Calculated properties

We ran MACE-MPA-0 (machine-learned potential) on tetragonal WPd5Te (space group P4/mmm, #123) and found that its K0 is 128 GPa.

We ran r2SCAN meta-GGA on cubic K2TaRuO6 (space group Fm-3m, #225) (remark: not the ground state) and found that its K0 is 196 GPa.

We ran PET-OMat-S (machine-learned potential) on ScFeC2 (space group P4/nmm) and found that its K0 is 192 GPa.

We ran SevenNet-l3i5 (machine-learned potential) on trigonal CdHfF6 (space group P3, #143) and found that its K0 is 14 GPa.

When rhombohedral Hf2AlN (space group R-3m, #166) is calculated with MACE-MPA-0 (machine-learned potential), the K0 is 164 GPa.

We ran PET-OMat-S (machine-learned potential) on tetragonal Ti5Ni4Pt (space group P4/mmm, #123) and found that its K0 is 151 GPa.

We ran r2SCAN meta-GGA on rhombohedral Sc4PtNi2Ge (space group R-3m, #166) and found that its K0 is 119 GPa.

When orthorhombic InAl5NAs5 (space group Pmm2, #25) is calculated with DFT (PBEsol), the K0 is 80 GPa.

When D03 Mn3Si is calculated with MACE-MPA-0 (machine-learned potential), the K0 is 161 GPa.

When tetragonal MoRu2Ni (space group P4/mmm, #123) is calculated with BEEF-vdW, the K0 is 262 GPa.

We ran PET-OMat-S (machine-learned potential) on tetragonal HfSnS4 (space group P-4m2, #115) and found that its K0 is 40 GPa.

When hexagonal LuCo5 (space group P6/mmm, #191) is calculated with PET-OMat-S (machine-learned potential), the K0 is 129 GPa.

When TiPdGe (space group Pnma) is calculated with DFT (PBEsol), the K0 is 170 GPa.

When tetragonal Fe2PtNi9 (space group P4/mmm, #123) is calculated with EAM (force field), the K0 is 176 GPa.

When rhombohedral CaLa2IrO6 (space group R-3, #148) is calculated with MACE-MPA-0 (machine-learned potential), the K0 is 105 GPa.

We ran r2SCAN meta-GGA on tetragonal CrIr (space group P4/mmm, #123) (remark: doubtful: a missing or small moment may come from starting with too little spin, or none) and found that its K0 is 336 GPa.